Computed values

Compound, Symmetry, System, Functional, Remark, Result
Nb_i in amorphous Ta₄₀W₃₅Si₂₅, -, "relaxed from the largest voids, mean over sites", RPBE on r2SCAN geometries, not checked against measurements; a learned potential made the glass; the glass settled further at some sites, heat of solution relative to bulk Nb 1.21 eV
cobalt disilicide, Fm3̄m, "iron dopant on a cobalt site (Fe_Co), rich limits set by the pure elements or spontaneous vacancies, ignoring other compounds", PBEsol on r2SCAN geometries, not checked against measurements, "solution energy of Fe under Co-rich conditions, relative to bulk Fe 0.62 eV; solution energy of Fe under Si-rich conditions, relative to bulk Fe -1.11 eV"
added Ni atom in a-SiCN:H (H content 21 at.%), -, "charge +1, Fermi level at mid-gap, mean over cells' lowest sites", r2SCAN+rVV10 on r2SCAN geometries, not checked against measurements; the glass is a bond-switching model; the guest binds to a flaw of the glass in some cells; the glass settled further in some cells, heat of solution relative to bulk Ni 1.23 eV; solution energy relative to an isolated Ni atom -3.62 eV
pentatitanium trisilicide, P6₃/mcm, "S bound to the Si vacancy, S next to 9 Ti and 2 Si, including the vacancy's formation, S taken from S2 gas, removed Si referred to the pure element", DFT-r2SCAN, not checked against measurements, E_sol (no ZPE) -1.45 eV; heat of solution with zero-point correction -1.42 eV